Compound, Symmetry, Case, Theory, Remark, Surface energy [J m⁻²]
CuTaN₂, Pna2₁, (011) slab, r2SCAN, may be polar, 1.4
PrCoGe₂, Cmcm, (010) slab, r2SCAN, -, 1.3
La₅Sn₃C, P6₃/mcm, (11-20) slab, r2SCAN, -, 0.9
ordered Sr₀.₇₅Ca₀.₂₅O₂, I4/mcm, (114) slab, r2SCAN, -, 0.8